Computed values

- diffusion of the interstitial Cu along the Σ13 (31-40) twin boundary in WC-type TaN: RPBE (remark: not checked against measurements; a path might leave an antisite behind) migration barrier in the easiest direction minus the bulk's -1.63 eV, migration barrier in the easiest direction minus the bulk's, plus the segregation energy -7.05 eV
- diffusion of the pair of substitutional Cl and a vacancy on Cu sites along the Σ5 (310)[001] symmetric tilt grain boundary in θ-CuAl2: RPBE (remark: not checked against measurements; a path might leave an antisite behind; the defect's lowest form includes an antisite, and might come apart; a lower path may exist) migration barrier in the easiest direction minus the bulk's 0.21 eV, migration barrier in the easiest direction minus the bulk's, plus the segregation energy -0.59 eV
- diffusion of the substitutional S–V_Al complex along the [1-10]-axis Σ3 (111) symmetric tilt grain boundary of RuAl (CsCl type): PBEsol (remark: not checked against measurements; a path might leave an antisite behind; the defect's lowest form includes an antisite, and might come apart; not relaxed in its magnetic state; a lower path may exist) migration barrier in the easiest direction minus the bulk's -1.05 eV, migration barrier in the easiest direction minus the bulk's, plus the segregation energy -2.67 eV